DFT results

| crystal | case | theory | remark | result |
|---|---|---|---|---|
| H_i close to the Si(111)–SiO2 boundary | 0.8 Å into Si, measured from interface 1, 2 Si bonds (q = +1), 1 Si bonds (q = -1) | HSE06 | one site in one model; a metastable level; its depth differs with its charge; this method missed its lab check; includes rebonding | vertical level above valence band of Si (charge -1 to 0) 0.40 eV; relaxation energy after the vertical transition (charge -1 to 0) 0.39 eV; mass-weighted displacement ΔQ between the charge states (0/-1) 6.7 amu^½ Å |
| a Si vacancy near the interface of HfO2 on Si(001) | 8.5 Å into the Si from interface 2, the lower (001) face of Si against HfO2, at a site bonded to 4 Si | HSE06 | one site in one model; this method missed its lab check; includes rebonding | vertical level above valence band of Si (charge 0 to -1) 1.13 eV; relaxation energy after the vertical transition (charge 0 to -1) 0.36 eV; vertical level above valence band of Si (charge -1 to 0) 0.50 eV; relaxation energy after the vertical transition (charge -1 to 0) 0.28 eV; mass-weighted displacement ΔQ between the charge states (0/-1) 7.8 amu^½ Å |
| interstitial H near the interfaces of the HfO2/SiO2 stack on Si(110) | 0.1 Å into the Si from interface 1, the upper (110) face of Si against SiO2, bonded to 1 O at charge +1, bonded to 1 Si at charge -1 | HSE06 | one site in one model; one charge is only metastable; its rebonding leaves an atom further out short of a bond; its depth differs with its charge; this method missed its lab check; includes rebonding | vertical level above valence band of Si (charge 0 to +1) 0.08 eV; relaxation energy after the vertical transition (charge 0 to +1) 1.06 eV; mass-weighted displacement ΔQ between the charge states (+1/0) 5.4 amu^½ Å |